{"compound": "LiNa₃Ge₈N₁₂", "space_group": "Cm", "method": "PET-OMat-S (machine-learned potential)", "shear sound speed (polycrystalline) [km s⁻¹]": 4.121, "θD from elastic constants [K]": 589.3}
{"compound": "GaInPAs", "space_group": "Pm", "method": "DFT-r2SCAN", "shear sound speed (polycrystalline) [km s⁻¹]": 2.810, "θD from elastic constants [K]": 321.9}